Simulation summary

Crystal & Case & Method & Remark & ΔG‡(25 °C, largest rise from reactants or any earlier minimum) [kJ/mol] & log10(k$_{Eyring}$/s⁻¹) per bond at 25 °C with 1 mol/L etchant \\
\hline
wet-etch step in which H$_{3}$PO$_{4}$ in water breaks the Si-O bond of the SiO$_{2}$ cluster model Si(OSiH$_{3}$)(OH)$_{2}$-OSiH$_{3}$ & no additional explicit H2O molecules, 1 mol/L etchant, associative route & LC-ωPBE-D3(BJ)/SMD//B3LYP-D4 & this method missed its lab check & 74.2 & -0.2 \\
Si-C bond rupture in the Si(OH)$_{3}$-CH$_{2}$F model cluster by HF(aq), representing a pristine or plasma-processed low-k film & 3 added explicit waters, c(etchant) = 1 mol/L, along the associative path & ωB97M-V/C-PCM//B3LYP-D4 & this method missed its lab check & 150.2 & -13.5 \\